Simulation summary

## amorphous gallium-zinc oxide (1:2 Ga:Zn), O atom (bonded to 1 Ga and 2 Zn at 1.82 to 1.93 Å), pristine, quenched model 7
r²SCAN with semicore states results
remark: such values missed their lab check; a learned potential made the glass
¹⁷O QCC (C_Q): 5.05 MHz

## amorphous indium-zinc oxide (2:1 In:Zn), O atom (bonded to 3 In at 2.07 to 2.15 Å), pristine, quenched model 3
r²SCAN with semicore states results
remark: such values missed their lab check; a learned potential made the glass
¹⁷O QCC (C_Q): 4.54 MHz

## amorphous indium-zinc oxide (1:1 In:Zn), O atom (bonded to 3 In and 1 Zn; 2.37 Å from the defect) at an O vacancy with one H 4.6 Å away (charge -1; as H on metal; the missing O was bonded to 3 In and 1 Zn; the metals nearest to the vacant site are In at 1.7 Å, In at 2.3 Å, In at 2.5 Å, In at 2.5 Å and Zn at 3.5 Å)
r²SCAN results
remark: such values missed their lab check; a learned potential made the glass; it may ionize in a larger cell; metals trap two of the electrons, and in HSE06 such forms are almost never as stable as charge +1
¹⁷O QCC (C_Q): -2.63 MHz
EFG tensor asymmetry: 0.75

## amorphous indium-gallium oxide (1:5 In:Ga), O atom (bonded to 3 Ga; 3.57 Å from the defect) at interstitial H (charge -1; as H on metal; nearest metals Ga at 1.6 Å, Ga at 2.3 Å, Ga at 2.4 Å, Ga at 2.8 Å and Ga at 3.0 Å)
LAK on r²SCAN geometries results
remark: such values missed their lab check; a learned potential made the glass; usually not the lowest form at this charge
¹⁷O QCC (C_Q): 4.57 MHz